crystal	space group	theory	result
YMoC₂	Pnma	r²SCAN	unscreened intraband plasma energy 3.22 eV; lowest principal unscreened plasma frequency 2.65 eV; lowest plasmon energy 14.84 eV; solar absorptance α_s (opaque) 49 %; visible transmittance T_vis at a film thickness of 10 nm 26 %; hyperbolic bandwidth 0.00 eV
Ca₂Pt₂ZnAl	Ibam	r²SCAN	unscreened intraband plasma energy 4.48 eV; lowest principal unscreened plasma frequency 2.22 eV; lowest plasmon energy 11.76 eV; −ε′/ε″ (633 nm) 0.36; solar absorptance α_s (opaque) 36 %; visible transmittance T_vis at a film thickness of 10 nm 31 %